According to HSE06, Fe₂RuB₃ [R32] has a polycrystalline longitudinal elastic wave velocity v_l of 8.708 km s⁻¹, a polycrystalline shear wave velocity of 5.069 km s⁻¹ and a Debye temperature from elastic constants of 818.1 K.

According to PBEsol, Te substituting for Cd in zinc-blende CdS [F-43m] (1 in 16) (remark: doubtful) has a computed max. energy gap near E_F of 0.678 eV. When undoped CdS (zincblende, F-43m) is measured, the band gap is 2.4 eV (300 K, direct).

According to r2SCAN, Cu₂Ag₄ZnO₈ [I4/mmm] (remark: doubtful: the cell and its end members may not have kept one structure) has an excess enthalpy over a mechanical mixture of Fm3̄m Cu₆ZnO₈ and Fm3̄m Ag₆ZnO₈ of -0.134 meV per atom.

At the optPBE-vdW level, Co₄Pd₅Ni₄ [I4/m] shows a DOS within ~0.4 eV of E_F of 1.201 states/eV per atom, a DOS spin polarization near E_F of -66.42 % and a largest single-site spin moment (m_max) of 1.839 μ_B.

According to HISS, Gd₂SCl₄(001) surface [C2/c] (3.4 Å film) has a valence band maximum below the vacuum level of 6.7 eV.

According to mBEEF, Rh₇Pt₂(0001) surface [P3̄1m] (13.2 Å film) has a work function φ of 5.2 eV.

According to PBEsol, CaBiO2Br [P21/m] has an average volume per atom of 19 Å³ per atom.

At the r2SCAN level, a Hg dopant on an Al site (Hg_Al) (13-fold site) in MnNi₂Al₃ [P4/mmm] (1 in 12) shows a lattice parameter a of 2.838 Å, a lattice constant c of 9.530 Å, a mean distance between the dopant and its 13 nearest neighbours of 2.764 Å and a relative change in volume per atom of 3.005 %.

According to PBEsol, a Co dopant on a Pt site (Co_Pt) in Ba₆PtAs₂ [P1̄] (1 in 4) has a DOS within ~0.4 eV of E_F of 0.759 states/eV per atom.

According to PBEsol, a (001) film of LaPdGe2 (about 9 Å thick, with Y for the outermost La) has a mean NN distance of 2.637 Å, a distance between the outermost atomic planes of 6.755 Å and a substituent–host nearest-neighbor distance in the film of 3.022 Å.

According to PBEsol, PdAuIn₂(110) surface [Fm3̄m] (7.0 Å film) has a work function φ of 4.5 eV.

According to MACE-MPA-0 (machine-learned potential), a N dopant on an O site (N_O) in Y₆In₂CO [Fm3̄m] (1 in 4) has a substitutional energy of 2.6 eV.

At the r2SCAN level, Ti₅Ni₃ [P4/mmm] shows an average volume per atom of 14 Å³ per atom.

According to PET-OMat-S (machine-learned potential), a P dopant on a Si site (P_Si) (site 1 of 6) in Si₃C₂Ge [P1] (1 in 12) has a substitutional energy of 1.3 eV.

According to optPBE-vdW, Sc substituting for Zr in YZr2Zn9 [C2/m] (1 in 6) has a DOS within ~0.4 eV of E_F of 0.677 states/eV per atom.

According to PBEsol+DMFT, layered LiMoO₂(101̄0) surface [R3̄m] (4.0 Å film) has a highest long-lived on-site d-electron moment in the paramagnetic (PM) phase of 0.263 μ_B, a maximum short-time (τ = 0) d-shell moment of 1.782 μ_B and a quasi-particle mass in units of the bare band mass of 1.177.

According to r2SCAN, a Mn dopant on a vanadium site (Mn_V) (site 1 of 3) in V₃RuRh₄ [Amm2] (1 in 12) (remark: doubtful: the cells may be in different spin or electronic states, so their differences needn't come from the stated change) has a DOS within ~0.4 eV of E_F of 0.813 states/eV per atom and a net spin magnetic moment per cell of 9.679 μ_B.

At the r2SCAN+D4 level, a two-dimensional crystal of Te₂Se [P6₃mc] (1 layer) shows a conduction-band effective mass of 0.11 mₑ.

At the LDA level, a neutral N interstitial in AlB2N3 [Pm] (48-atom cell) shows a net spin magnetic moment per cell of 1 μ_B and a largest single-site spin moment (m_max) of 0.439 μ_B.

At the r2SCAN level, Zr4Ti2NbBi [Amm2] shows a formation energy from the elements of 0.0 eV per atom.

At the PBEsol+D3 level, RbKCl₂ [Fm3̄m] shows a conduction-band effective mass of 0.40 mₑ.

According to PBEsol, MnWIr6 [P-6m2] (remark: not the ground state) has an incompressibility of 350 GPa.

At the r2SCAN level, La₂Ni₂Ga [P4/mbm] shows a formation energy from the elements of -0.4 eV per atom.

At the r2SCAN+D3(BJ)-ATM level, a neutral vacancy on the Te sublattice (V_Te) (site 2 of 7) in Zn₈SeTe₇ [P3m1] (48-atom cell, from the pure elements) (remark: doubtful: it includes the strain energy of another functional's geometry) shows an E_f of 3.6 eV.